Calculated properties

r²SCAN+rVV10 gives a C atom (bonded to N and 3 C; C-N 1.50 Å, C-C 1.53 Å) of intact adsorbed W(NtBu)2(NMe2)2 on clean (0001) surface of β-Si3N4 (surface concentration Γ = 0.67 nm⁻²) (remark: the surface is metastable, as it has a lower form; partly dissociated, with a bond stretched by over 18%) a height above the adsorbate-free surface's top heavy atom of 2.6 Å.